formula; space group; system; method; remark; result
Ge(100)-(2×1), with one OH and one H on each dimer, and every OH on the same side of the row; -; etch step (*Ge)2(*GeH)Ge(OH) + HF(g) + H2O(g) → (*Ge)(*GeH)GeF(OH) + *GeH + H2O(g) (HF breaking the Ge-Ge back bond, with H2O as the proton's relay), at the Ge that starts bonded to O at 1.80, Ge at 2.44, Ge at 2.45 and Ge at 2.52 Å, whose 2.44 Å bond breaks, 1.28 nm² cell; HSE06-D3(BJ)//r2SCAN+rVV10; not checked against measurements; "total binding energy of the two coadsorbed reactants relative to the free molecules and surface (negative if bound) -1.48 eV; energy of reaction for infinitely separated reactants and products 0.11 eV; overall reaction energy at the best site identified (reactants and products both separated) 0.07 eV; relative energy of the adsorbed product state (separated reactants = 0) -0.45 eV; desorption energy of the gas-phase product 0.55 eV"
anatase (TiO2); -; point defect Sc_Ti, total magnetization (μB): 0 for q = +1, 1 for q = 0; r2SCAN meta-GGA; "the same atoms are lower as another defect; the spin is unsure; may be a broken-symmetry spin state; such values missed their lab check"; "effective phonon energy ħΩ in charge state +1, along the +1/0 configuration coordinate 33 meV; lattice relaxation energy in charge state 0, starting from the relaxed structure of charge state +1 0.99 eV; dimensionless Huang–Rhys coupling constant S for the defect relaxing in charge state 0 from its charge +1 geometry 20; effective phonon energy ħΩ in charge state 0, along the +1/0 configuration coordinate 43 meV"
TaSi2; P6222, #180; vacancy-mediated migration of calcium, Si-site substitutional–vacancy pair, vacancy also on the Si site; r2SCAN meta-GGA; -; "net atomic charge of Ca from Bader analysis, lowest-energy state 1.10 e; magnetic moment of Ca in the lowest-energy state 0 Bohr magnetons; ground-state relaxation volume 9.5 Å^3; shortest Ca-Ta distance in the lowest-energy state 2.63 angstrom; shortest Ca-Si distance in the lowest-energy state 2.74 angstrom"
amorphous In-Ga-Zn-O (In:Ga:Zn = 1:4:1); -; "H atom (neighbours Ga at 1.58 Å (which has 3 O), Zn at 1.67 Å (3 O); nearest O at 2.27 and 2.65 Å) at an O vacancy holding one H (charge -1; as H on metal; the missing O was bonded to 1 In, 2 Ga and 1 Zn; nearest metals Ga at 1.7 Å, Zn at 2.1 Å, In at 2.3 Å, Ga at 2.6 Å and Ga at 3.4 Å)"; r2SCAN meta-GGA; "such values missed their lab check, which had only other elements; a learned potential made the glass; metals trap two of the electrons, and in HSE06 such forms are almost never as stable as charge +1; includes a lasting rearrangement of the glass"; "C_Q (e²qQ/h) of ²H 0.106 MHz; quadrupolar asymmetry 0.14"
(01-12)-oriented InF3 surface; -; ligand transfer F* + SiHCl(CH3)2 → Cl* + SiHF(CH3)2, which hands Cl to a top In atom (originally bonded to 6 F), A = 1.17 nm² per surface cell; rev-vdW-DF2//r2SCAN+rVV10; not checked against measurements; "E(most strongly bound state found) − E(separated reactants) -1.13 eV; reaction energy from the deepest bound state found to the separated products 0.43 eV"
ZrSi2; Cmcm, #63; vacancy-mediated migration of tin, on Si's site, paired with a Si vacancy, axes c < a < b; optB86b-vdW on r2SCAN geometries; the same calculation in r2SCAN missed its lab check; diffusion activation energy at constant vacancy concentration 0.85 eV
AlSb (F-43m) with a substitutional cadmium concentration of 1.1×10²¹ cm⁻³ (6.25% of the aluminum sublattice); -; neutral dopants in a periodic supercell, lattice constants fixed at the undoped r2SCAN+rVV10 values, without SOC; TASK on r2SCAN geometries; the same calculation in HSE06 missed its lab check; "calculated Eg(charged) − Eg(neutral) for the undoped host with as many holes in jellium 0.039 eV; optical effective mass of the undoped host with the same number of holes in a jellium background 0.438 m₀; bare plasma energy of the undoped host with the same number of holes in jellium 1.84 eV"
alpha-Al2O3; R-3c, #167; Zn_Al-F_O pair, charge -1, spin 1/2, about C1 symmetry, nucleus: O with 4 Al at 1.85 to 2.02 Å, 3.1 Å from the atom with the most spin; DD-PBE0 on HSE06 geometries; this charge is never the stable one; "Fermi contact hyperfine coupling a_iso of ¹⁷O -114 MHz; ¹⁷O dipolar hyperfine coupling T (A∥ = a_iso + 2T) -6.84 MHz; e²qQ/h for ¹⁷O 2.55 MHz; Voronoi atomic spin population ρ 0.074 electrons"
hexagonal La2O3; P-3m1; Hf on La's site next to a vacancy of O, charge 0, spin 1/2, on the O site with 4 La at a mean 2.39 Å, about Cs symmetry, nucleus: Hf with 4 O at 2.04 to 2.19 Å, part of the defect, 3.49 Å from the atom with the most spin; PBEsol on HSE06 geometries; this charge is never the stable one; Voronoi atomic spin population ρ 0.100 electrons
amorphous In-Zn oxide (In:Zn = 1:5); -; O atom (bonded to 4 Zn at 1.89 to 1.98 Å), defect-free, quenched sample 4; r2SCAN meta-GGA; "such values missed their lab check; a learned potential made the glass"; "nuclear quadrupole coupling constant C_Q of ¹⁷O -2.21 MHz; quadrupolar asymmetry 0.79"
TiN(001)–monoclinic HfO2(010)–TiN(001) sandwich structure; -; "O atom (bonded to 3 Hf at 1.97 to 2.78 Å; 3.0 Å from the defect's centre; 4.5 Å into the monoclinic HfO2(010) from the electrode's outer plane) at interstitial O (4.1 Å into the monoclinic HfO2(010) from the electrode's outer plane) in a stack"; r2SCAN ΔSCF; "atoms' shifts narrowly missed their lab check; one small model of the interface; the stack has a lower, rebuilt form; includes a wider rearrangement of the stack; atoms move off their sites; the oxide's binding energies are probably too high"; O 1s core-electron binding energy (CEBE) from the Fermi level, with one-line calibration to experiment 530.69 eV
additional S atom in a-MoN; -; single-cell value, site of lowest energy, neighbors Mo (2.32 Å), Mo (2.48 Å), Mo (2.71 Å), Mo (2.82 Å); r2SCAN meta-GGA; "a most stable site has a host atom moved to another place, and a lower one may have been missed; a learned potential made the glass"; "ω_min of the three S vibrational modes in the frozen-host approximation 186 cm-1; ν2 of S (fixed host, ν1 ≤ ν2 ≤ ν3) 209 cm-1; S vibrational frequency (frozen host, highest of three modes) 353 cm-1"